formula; symmetry; system; method; remark; result
Hf3B2Bi; P63/mmc; neutral B vacancy, 36-atom cell; HSE06; -; electronic DOS in a window of about ±0.4 eV centered on the Fermi energy 0.265 states/eV per atom
NbAuAl; I4mm; -; HSE06; -; electronic DOS in a window of about ±0.4 eV centered on the Fermi energy 0.396 states/eV per atom
AuInTe2; P21; (100) surface, 20.5 Å film; r2SCAN; doubtful: it includes the strain energy of another functional's geometry; γ_surf 0.03 J m⁻²
MoAs (molybdenum monoarsenide); P3m1; neutral interstitial molybdenum, 36-atom supercell, As-rich conditions; PET-OMAD-S (machine-learned potential); -; defect formation energy 6.65 eV
YPSe4; P-1; 2D sheet, 2-layer stack; HLE17; -; valence band maximum below the vacuum level 7.31 eV
LaTaSi3; P63/mmc; (11-20) surface plane, film thickness 12.4 Å; PBEsol; -; γ_surf 1.82 J m⁻²
V2Fe3S4; Cm; -; PBEsol; -; volume 12.9 Å³ per atom
Ru5Pt4; I4/mmm; (1 1 0) surface plane, film thickness 11.5 Å; PBEsol; -; γ_surf 2.51 J m⁻²
Sn2GeSe3; P3m1; -; PET-OMAD-S (machine-learned potential); -; "C44 17.07 GPa; Poisson's ratio (Voigt–Reuss–Hill average) 0.358; longitudinal wave speed c_L in a polycrystal 3.143 km s⁻¹; S-wave velocity of the polycrystalline material 1.478 km s⁻¹; Θ_D (elastic) 170.2 K"
body-centered cubic wolfram; -; substitutional yttrium, 1 out of 32; PET-OMAD-S (machine-learned potential); -; substitution energy 2.08 eV
HfZrTi2S4Se4; C2/m; -; r²SCAN+D3(BJ); -; calculated band gap 0.00 eV
La2Al2Se; R-3m; -; PBEsol; without LO-TO splitting; maximum zone-center phonon frequency (no LO-TO splitting) 405 cm⁻¹
AuCu2GaS4; I-42m; arsenic substituting for sulfur, 1 out of 16; r2SCAN; -; "lattice parameter a 5.417 Å; cell length c 10.50 Å; average bond length at the dopant site (4 nearest neighbors) 2.416 Å; relative change in volume per atom 0.734 %"
Sc3InGaN5; Imm2; (0 1 0) surface plane, film thickness 4.5 Å; r²SCAN+rVV10; -; calculated min. direct gap 1.585 eV
Pd2Au2Al; I4/mmm; -; optB88-vdW; -; electronic DOS in a window of about ±0.2 eV centered on the Fermi energy 0.294 states/eV per atom
CaZn7O8; P3m1; Li substituting for Zn (site 1 of 3), 7.14% Li; r2SCAN; -; "lattice parameter a 6.597 Å; cell length c 5.251 Å; average bond length at the dopant site (4 nearest neighbors) 2.032 Å; relative change in volume per atom -0.855 %"